Simulation summary

1. (101) face of alpha-cristobalite SiO2 carrying 4.9 hydroxyls per square nanometre as single silanols, V atom (in ClOV; bonded to O and Cl, and to 2 O of the surface) of the adsorbed product of the step O-VOCl2* + H → O-VOCl* + HCl (earlier: VOCl3 binds at O-H and loses Cl as HCl), at a coverage of 0.61/nm²: HSE06 ΔSCF on r²SCAN+rVV10 geometries (remark: not checked against measurements; the product may have lower forms; less sure, as electrons probably drifted into a level that the hole pulls down; about the mean of a spin-split line; less sure for a transition metal in a compound) V 2p3/2 core-electron binding energy shift (ΔCEBE) from V attached to O and 3 Cl in gaseous VOCl3 -2.23 eV